Relaxed structures from a DFT study of the recoil ejection of Mo from the surface of initially bare Mo(100), then modified (added S: 5.1 per nm²)

They can include metastable forms, forms that only their symmetry keeps from distorting, and reference structures, such as a clean host or a free molecule. Many lattices were held, and may come from another functional. Learned potentials proposed many of the starting structures, and made any amorphous part.

A slab (56 Mo and 4 S atoms), relaxed in r2SCAN with the first 16 atoms held:
60
Lattice="8.8926 0 0 0 8.8926 0 0 0 24.4" pbc="T T F"
Mo 2.223 0 2
Mo 6.67 0 2
Mo 0 2.223 2
Mo 4.446 2.223 2
Mo 2.223 4.446 2
Mo 6.67 4.446 2
Mo 0 6.67 2
Mo 4.446 6.67 2
Mo 0 0 3.572
Mo 4.446 0 3.572
Mo 2.223 2.223 3.572
Mo 6.67 2.223 3.572
Mo 0 4.446 3.572
Mo 4.446 4.446 3.572
Mo 2.223 6.67 3.572
Mo 6.67 6.67 3.572
Mo 2.223 0 5.103
Mo 6.669 0 5.103
Mo 0 2.223 5.103
Mo 4.446 2.223 5.103
Mo 2.223 4.446 5.103
Mo 6.669 4.446 5.103
Mo 0 6.67 5.103
Mo 4.446 6.67 5.103
Mo 0 0 6.725
Mo 4.446 0 6.725
Mo 2.223 2.223 6.718
Mo 6.67 2.223 6.718
Mo 0 4.446 6.725
Mo 4.446 4.446 6.725
Mo 2.223 6.67 6.718
Mo 6.67 6.67 6.718
Mo 2.223 0 8.251
Mo 6.669 0 8.251
Mo 0 2.223 8.251
Mo 4.446 2.223 8.251
Mo 2.223 4.446 8.251
Mo 6.669 4.446 8.251
Mo 0 6.67 8.251
Mo 4.446 6.67 8.251
Mo 0 0 9.798
Mo 4.446 0 9.798
Mo 0 4.447 9.798
Mo 4.446 4.446 9.798
Mo 2.223 2.223 9.868
Mo 6.669 2.223 9.868
Mo 2.223 6.67 9.868
Mo 6.669 6.67 9.868
Mo 2.223 0 11.345
Mo 6.669 0 11.345
Mo 0 2.223 11.345
Mo 4.446 2.223 11.345
Mo 2.223 4.446 11.345
Mo 6.669 4.446 11.345
Mo 0 6.669 11.345
Mo 4.446 6.67 11.345
S 0 0 12.408
S 4.446 0 12.408
S 0 4.446 12.408
S 4.446 4.446 12.408
